Simulation summary

## SnZr2Al (I4/mmm)
r2SCAN results
D_calc: 6.608 g cm⁻³
nearest-neighbor distance averaged over all atoms: 3.075 angstrom
cell parameter a: 4.361 angstrom
c-axis length: 8.672 angstrom
average distance from the Al site to its 12 nearest neighbors: 3.078 angstrom

## WSnCu6Se4S4 (Imm2)
vdW-DF2 results
E_f: -0.42 eV per atom

## B7N4P3 (I-4m2)
evGW0@r2SCAN results
calculated direct gap Eg,dir: 1.748 eV

## BaPtSi3 (I4mm)
OFR2 results
cell volume per atom: 19.4 Å³/atom